1. Li<sub>2</sub>Mg<sub>5</sub>Ni<sub>3</sub>O<sub>10</sub> (space group #2): r2SCAN largest atomic magnetic moment 1.61 μB, energy of the lowest non-ferromagnetic order relative to the ferromagnetic state -3 meV per magnetic atom
2. Ni<sub>4</sub>FeO<sub>5</sub> (space group #87): r²SCAN+U largest atomic magnetic moment 3.41 μB, saturation magnetization 0.00 T
3. Mn<sub>3</sub>Fe<sub>2</sub>O<sub>6</sub> (space group #12): r²SCAN+U+rVV10 largest atomic magnetic moment 4.10 μB, saturation magnetization 0.00 T, energy of the lowest non-ferromagnetic order relative to the ferromagnetic state -168 meV per magnetic atom
4. KMgFeF6 (space group Ima2): r²SCAN+U largest atomic magnetic moment 4.08 μB, saturation magnetization 0.00 T, energy of the lowest non-ferromagnetic order relative to the ferromagnetic state -35 meV per magnetic atom
5. CoSc<sub>2</sub>RuO<sub>6</sub> (space group #146): r²SCAN+U largest atomic magnetic moment 2.60 μB, saturation magnetization 0.00 T, energy of the lowest non-ferromagnetic order relative to the ferromagnetic state -4 meV per magnetic atom
6. MnFeCo4AlSi (space group P4/mmm): r2SCAN largest atomic magnetic moment 3.07 μB, saturation magnetization 1.31 T, Fermi-level spin polarization magnitude 99 %, energy of the lowest non-ferromagnetic order relative to the ferromagnetic state 108 meV per magnetic atom
7. Nb<sub>2</sub>NiBe<sub>3</sub> (space group #194): r2SCAN largest atomic magnetic moment 0.36 μB, saturation magnetization 0.22 T, Fermi-level spin polarization magnitude 20 %, energy of the lowest non-ferromagnetic order relative to the ferromagnetic state 3.4 meV per magnetic atom
8. UBC (space group Cmcm): r2SCAN largest atomic magnetic moment 1.00 μB, saturation magnetization 0.00 T, Fermi-level spin polarization magnitude 0.0 %